DFT results

| crystal | system | functional | remark | result |
|---|---|---|---|---|
| (101) surface of α-cristobalite SiO2 with 4.9 single Si-OH groups per nm² | reaction O-[C3H9Si]* + MoCl5 → O-MoCl4* + [C3H9Si]Cl at a full inhibitor layer of (dimethylamino)trimethylsilane (bound by SiMe3(NMe2) + H* → SiC3H9* + C2H7N; 2.5 per nm²), 1.63 nm² cell | r2SCAN+rVV10 | not checked against measurements | ΔE, separated reactants → adsorbed products 0.15 eV; E(separated products) − E(separated reactants) -0.07 eV |
| bare Ru(0001) | reaction C6H9* + H2O → BuCCH + OH* at a full inhibitor layer of 1-hexyne (bound by BuCCH → C6H9* + ½ H2; 6.3 per nm²), 1.57 nm² cell | RPBE//r2SCAN+rVV10 | r2SCAN+rVV10 missed its lab check on layers' densities and losses; other bonds change too | ΔE, separated reactants → adsorbed products 1.24 eV; E(separated products) − E(separated reactants) 0.05 eV; energy cost of desorbing the volatile by-product -1.19 eV |
| a-HfO2 slab with 6.7 surface OH per nm² | reaction O-H* + Hf(NO3)4 → O-Hf(NO3)3* + HNO3 at a full inhibitor layer of bis(dimethylamino)dimethylsilane (bound by SiMe2(NMe2)2 + H* → SiC4H12N* + C2H7N; 1.7 per nm²), 1.19 nm² cell | optB88-vdW//r2SCAN+rVV10 | not checked against measurements; one patch of a glass that a learned potential made | ΔE, separated reactants → adsorbed products -1.25 eV; E(separated products) − E(separated reactants) -1.47 eV |
| O-precovered Mo(110) (θ = 0.5 ML, threefold hollows, 2×1 structure) | reaction HfCl4 → HfCl3* + Cl* at a full inhibitor layer of (dimethylamino)trimethylsilane (bound by SiMe3(NMe2) → SiC3H9* + C2H6N*; 1.1 per nm²), 1.82 nm² cell | rev-vdW-DF2//r2SCAN+rVV10 | not checked against measurements | ΔE, separated reactants → adsorbed products -1.16 eV |
| amorphous Al2O3 bearing 7.2 fluorine atoms per square nanometer | reaction MoCl5 → MoCl4* + Cl*, 1.11 nm² cell | HSE06-D3(BJ)//r2SCAN+rVV10 | not checked against measurements; one patch of a glass that a learned potential made; the slab has a lower form | ΔE, separated reactants → adsorbed products -1.30 eV |
| Cu(111) (clean surface) | reaction [C6H6N]* + Ru(dmpd)2 → dmpd* + [C6H6N]Ru(dmpd) (Ru(dmpd)2 = bis(2,4-dimethylpentadienyl)ruthenium) at a full inhibitor layer of aniline (bound by aniline → C6H6N* + ½ H2; 5.4 per nm²), less one molecule per cell,, 1.48 nm² cell | r2SCAN+rVV10 | not checked against measurements; a surface atom is drawn up, over an unknown barrier | E(separated products) − E(separated reactants) 3.79 eV |
| Ge(100)-(2×1) with two H per dimer, one on each dimer atom | reaction Ge-H* + MoF6 → Ge-F* + MoHF5, 1.28 nm² cell | r2SCAN+rVV10 | not checked against measurements | ΔE, separated reactants → adsorbed products 0.09 eV; E(separated products) − E(separated reactants) 0.93 eV; energy cost of desorbing the volatile by-product 0.84 eV |
| W(110), with half a layer of O in threefold hollows (2×1) | reaction Hf(NMe2)4 → C8H23HfN4* + H* (by C-H scission, on the surface's metal atoms; Hf(NMe2)4 = tetrakis(dimethylamido)hafnium) at a full inhibitor layer of aniline (bound by aniline → C6H6N* + ½ H2; 3.5 per nm²), less one molecule per cell,, 1.70 nm² cell | optB88-vdW//r2SCAN+rVV10 | not checked against measurements; a product has no bond to the surface, and might desorb | ΔE, separated reactants → adsorbed products -1.00 eV |
| bare cubic-phase TaN(100) with a distortion | reaction Ru(dmbd)(CO)3 → C9H9O3Ru* + H* (by C-H scission, with the H going to the surface's N; Ru(dmbd)(CO)3 = tricarbonyl(2,3-dimethylbutadiene)ruthenium), 1.54 nm² cell | RPBE//r2SCAN+rVV10 | not checked against measurements; a structure isn't fully relaxed; its electronic state is in doubt; the ideal slab's distortion is peculiar to this cell | ΔE, separated reactants → adsorbed products 0.22 eV |
| amorphous MoO3 with 4.1 OH per nm² (a model of molybdenum's native oxide) | reaction Ru(tmm)(CO)3 → Ru(tmm)(CO)2* + CO (Ru(tmm)(CO)3 = tricarbonyl(trimethylenemethane)ruthenium) at a full inhibitor layer of butylphosphonic acid (bound by BuPO3H2 + OH* → PC4H10O3* + H2O; 3.4 per nm²), less one molecule per cell,, 1.46 nm² cell | r2SCAN+rVV10 | not checked against measurements; a structure isn't fully relaxed; one patch of a glass that a learned potential made; the reference layer relaxed to a lower form | E(separated products) − E(separated reactants) 1.58 eV |
| Co native oxide surface model: wurtzite CoO(0001), 5.7 OH/nm², all bridging | reaction MoCl5 → MoCl4* + Cl* at a full inhibitor layer of butylphosphonic acid (bound by BuPO3H2 → PC4H10O3* + H*; 2.8 per nm²), less one molecule per cell,, 1.40 nm² cell | HSE06-D3(BJ)//r2SCAN+rVV10 | not checked against measurements; a surface atom is drawn up, over an unknown barrier; in the adsorbed product the ligand only bridges to the surface | ΔE, separated reactants → adsorbed products -2.96 eV |
| clean TiN(100) surface | reaction LaCp3 → C15H14La* + H* (by C-H scission, on the surface's metal atoms; LaCp3 = tris(cyclopentadienyl)lanthanum), 1.16 nm² cell | rev-vdW-DF2//r2SCAN+rVV10 | not checked against measurements | ΔE, separated reactants → adsorbed products -0.83 eV |
| bare Ta(110) | reaction RuO4 → Ru* + O* + O* + O* + O* (in which further bonds part too), 1.23 nm² cell | optB88-vdW//r2SCAN+rVV10 | not checked against measurements; other bonds change too | ΔE, separated reactants → adsorbed products -15.61 eV |
| 4H-SiC(0001), with one OH on each top Si atom | reaction O-H* + Hf(OtBu)4 → O-Hf(OtBu)3* + tBuOH (Hf(OtBu)4 = tetrakis(tert-butoxo)hafnium), 1.80 nm² cell | optB88-vdW//r2SCAN+rVV10 | not checked against measurements; on the hexagonally stacked one of this polytype's two terraces | E(separated products) − E(separated reactants) -1.60 eV |
| silicon (100)-(2×1) surface in which every dimer carries one NH2 group and one hydrogen atom (NH2 always on the same side of the row) | reaction N-H* + HfCl4 → N-HfCl3* + HCl, 1.18 nm² cell | ωB97M-V//r2SCAN+rVV10 | not checked against measurements; the adsorbed by-product has given its proton to another atom | ΔE, separated reactants → adsorbed products -0.73 eV; energy cost of desorbing the volatile by-product 1.10 eV |
| GaN(0001), with OH on three in four of the top Ga atoms and H2O on the rest | reaction O-H* + RuO4 → O-RuO3(OH)*, 1.05 nm² cell | HSE06-D3(BJ)//r2SCAN+rVV10 | not checked against measurements; other bonds change too; the polar slab has an unscreened field; the slab has a lower form | reaction energy from the separated reactants to the adsorbed products, with the surface annealed 0.41 eV |
| clean TiC(100) surface | reaction Mo(CO)6 → Mo(CO)5* + CO*, 1.21 nm² cell | optB88-vdW//r2SCAN+rVV10 | not checked against measurements | reaction energy from the separated reactants to the adsorbed products, with the surface annealed -1.31 eV |
| a-WO3 surface (4.1 OH nm⁻²) representing the native oxide of tungsten | reaction O-H* + Ru(EtCp)(dmpd) → O-Ru(EtCp)* + Hdmpd (Ru(EtCp)(dmpd) = (2,4-dimethylpentadienyl)(ethylcyclopentadienyl)ruthenium), 1.46 nm² cell | rev-vdW-DF2//r2SCAN+rVV10 | not checked against measurements; one patch of a glass that a learned potential made | ΔE, separated reactants → adsorbed products -1.03 eV; E(separated products) − E(separated reactants) 0.24 eV; energy cost of desorbing the volatile by-product 1.27 eV |
| amorphous Ta2O5 (4.7 OH/nm²) after O-H* + RuCpEt(CO)2 → O-Ru(C5H5)(CO)2* + C2H6 | reaction Ru(C5H5)(CO)2* + H2 → RuH(CO)2* + CpH, 1.27 nm² cell | rev-vdW-DF2//r2SCAN+rVV10 | not checked against measurements; one patch of a glass that a learned potential made; the slab has a lower form | E(separated products) − E(separated reactants) 1.00 eV |
| Co(0001) at full monolayer H* coverage on fcc sites | reaction Ru(EtCp)2 → C14H17Ru* + H* (by C-H scission; Ru(EtCp)2 = bis(ethylcyclopentadienyl)ruthenium), 0.84 nm² cell | r2SCAN+rVV10 | not checked against measurements | ΔE, separated reactants → adsorbed products 0.96 eV |